compound & case & functional & remark & classical (Franck-Condon) emission energy for radiative electron capture at charge +1 [eV] & vertical photoionization energy for electron emission from charge state 0 [eV] \\
\hline
m-hafnium(IV) oxide & C at an interstitial site, M$_{tot}$ = 1 μ_B at q = +1, M$_{tot}$ = 0 μ_B at q = 0 & HISS & such values missed their lab check & 0.55 & 3.82 \\